First-principles data

Q: What does GGA-PBEsol give for orthorhombic Nb2WTiO8 [Cmmm]?
A: The softest optical mode frequency at q = 0 (negative if unstable) is 100.2 cm-1.

Task: estimate the PET-OMAD-S (machine-learned potential) result for Ta3WMo2 [Cmmm].
Answer: softest optical mode frequency at q = 0 (negative if unstable) 127.8 cm-1

Task: estimate the PET-OMat-S (machine-learned potential) result for tetragonal SrLa3Zn2 [P4/mmm].
Answer: softest optical mode frequency at q = 0 (negative if unstable) 47.89 cm-1

Q: What does GGA-PBEsol give for monoclinic CoCu2Al [C2/m]?
A: The softest optical mode frequency at q = 0 (negative if unstable) is 55.46 cm-1.

Q: What does GGA-PBEsol give for rhombohedral Co4Cu3 [R-3m]?
A: The softest optical mode frequency at q = 0 (negative if unstable) is 56.75 cm-1.

Task: estimate the GGA-PBEsol result for cubic Sr2NF [Fd-3m].
Answer: softest optical mode frequency at q = 0 (negative if unstable) 97.29 cm-1

Task: estimate the GGA-PBEsol result for monoclinic CdSn5Se6 [C2/m].
Answer: softest optical mode frequency at q = 0 (negative if unstable) 41.14 cm-1

Q: What does GGA-PBEsol give for tetragonal BeCdSn2As4 [I-4]?
A: The softest optical mode frequency at q = 0 (negative if unstable) is 57.28 cm-1.

Task: estimate the GGA-PBEsol result for rhombohedral Y4Pd2Ag [R-3m].
Answer: softest optical mode frequency at q = 0 (negative if unstable) 72.02 cm-1

Q: What does PET-MAD-S 1.6 (machine-learned potential) give for trigonal KRhSe2 [P-3m1]?
A: The softest optical mode frequency at q = 0 (negative if unstable) is 100.2 cm-1.

Task: estimate the SevenNet-0 (machine-learned potential) result for rhombohedral Ru2RhCoAl4 [R3m].
Answer: softest optical mode frequency at q = 0 (negative if unstable) 82.64 cm-1

Task: estimate the PET-OMat-S (machine-learned potential) result for tetragonal Hf4NiSi [P4/mcc].
Answer: softest optical mode frequency at q = 0 (negative if unstable) 81.82 cm-1